First-principles data

| compound | space group | theory | result |
|---|---|---|---|
| Ti2GaN | R-3m | r2SCAN meta-GGA | calculated electronic band gap 0.00 eV |
| CaLa4Se5 | I4/m | r²SCAN+rVV10 | mean atoms-in-molecules (AIM) basin volume for Ca 14.0 Å^3; mean atoms-in-molecules (AIM) basin volume for La 23.5 Å^3; mean atoms-in-molecules (AIM) basin volume for Se 33.7 Å^3 |
| TiSnF6 | P2/c | r²SCAN+rVV10 | effective mass of holes at 2° to the ab-plane normal 1.1 mₑ; b-axis hole effective mass 2.0 mₑ; hole mass 2° off the a-axis 20 mₑ |
| Mo2(PO4)(P2O7) | C2 | r²SCAN+U | first-neighbor distance r(P–O) 1.49 Å; first-neighbor distance r(Mo–O) 1.92 Å |